Calculated properties

crystal & case & theory & remark & result \\
\hline
Si(100)-(2×1), with one Cl on each dimer atom & etch step (*Si)2SiCl2 + HCl(g) → (*Si)SiCl3 + *SiH (HCl breaking the Si-Si back bond; once the site has reacted with 1 Cl2), 1.18 nm² cell & HSE06-D3(BJ)//r²SCAN+rVV10 with a ωB97M-V cluster correction & not checked against measurements; includes the strain of a crowded layer & pre-reaction adsorption energy, negative for a bound state -0.17 eV; energy of the product relative to the separated reactants -1.25 eV \\
hydroxylated monoclinic HfO$_{2}$($\bar{1}$11) surface with terminal and bridging OH densities of 2.3 and 2.3 nm⁻², respectively & reaction O-H* + Zr(NMe2)4 → O-Zr(NMe2)3* + HNMe2 (first ligand exchange), surface cell area 1.31 nm² & rev-vdW-DF2//r²SCAN+rVV10 & not checked against measurements & adsorption energy prior to reaction, negative for binding -2.51 eV; energy of the separated products relative to the separated reactants -3.00 eV; reaction energy ΔE, separated reactants → adsorbed products (before desorption) -2.84 eV \\
fluorinated (010)-oriented beta-phase Ga$_{2}$O$_{3}$, fluorine areal density 11.6×10¹⁴ cm⁻² & ligand transfer F* + Hhfac → hfac* + HF, which hands hfac to a top Ga atom (originally bonded to 3 F and 2 O), surface unit cell of 1.37 nm² & r²SCAN+rVV10 & not checked against measurements; the surface is metastable, as it has a lower form & pre-reaction adsorption energy, negative for a bound state -1.50 eV; ΔE (separated reactants → separated products) -0.56 eV; reaction energy before product desorption, relative to the separated reactants -1.49 eV; ΔE$_{des}$ of the gaseous product 0.93 eV; net reaction energy including product desorption, relative to the separated reactants, for the lowest-energy surface form found -0.73 eV \\
otherwise H-covered Si(001)-2×1, with one Ga atom just under the site & reaction Si2H6(g) → SiH3* + SiH3* (dissociative adsorption) at the two atoms of one dimer (bare Si and bare Si), 2.36 nm² cell & rev-vdW-DF2//r²SCAN+rVV10 & not checked against measurements & adsorption energy prior to reaction, negative for binding -0.43 eV; E(product) − E(separated reactants) -1.89 eV \\
(0001) face of beta-Si$_{3}$N$_{4}$ bearing 6.0 fluorine atoms and 6.0 NH per square nanometer & ligand transfer F* + Si(CH3)4 → CH3* + SiF(CH3)3, which hands CH3 to a top Si atom (originally bonded to 3 N and 1 F), surface unit cell of 1.50 nm² & ωB97M-V//r²SCAN+rVV10 with a CCSD(T) cluster correction & not checked against measurements & pre-reaction adsorption energy, negative for a bound state -0.40 eV; ΔE (separated reactants → separated products) 0.07 eV; reaction energy before product desorption, relative to the separated reactants -0.54 eV; ΔE$_{des}$ of the gaseous product 0.61 eV \\
Ge(100)-(2×1) with each dimer carrying SH on one atom and H on the other, SH always on the same side of the row & reaction S-H* + MoO2Cl2 → S-MoO2Cl* + HCl (first ligand exchange), surface cell area 1.28 nm² & HSE06-D3(BJ)//r²SCAN+rVV10 with a ωB97M-V cluster correction & not checked against measurements & adsorption energy prior to reaction, negative for binding -0.76 eV; energy of the separated products relative to the separated reactants -0.21 eV; reaction energy ΔE, separated reactants → adsorbed products (before desorption) -0.31 eV; energy of desorption of the gaseous product 0.10 eV \\
SiO$_{2}$(0001) (α-quartz, 9.7 geminal SiOH/nm²) & etch step (*O)2SiF2 + MeOH(g) → (*O)SiF2(OCH3) + *OH (MeOH breaking the Si-O back bond), 1.44 nm² supercell & rev-vdW-DF2//r²SCAN+rVV10 & not checked against measurements & pre-reaction adsorption energy (negative = favorable) -0.78 eV; energy change on forming the product from the separated reactants -0.24 eV \\
clean Si(001)-2×1, with its top three layers of Ge & reaction SiHCl3(g) → SiHCl2* + Cl* (dissociative adsorption; the two halves go to the two atoms of one dimer) at whichever two nearby dimer atoms give the lowest path (bare Ge and bare Ge), 2.36 nm² cell & r²SCAN+rVV10 & not checked against measurements & adsorption energy prior to reaction, negative for binding -0.41 eV; E(product) − E(separated reactants) -1.62 eV \\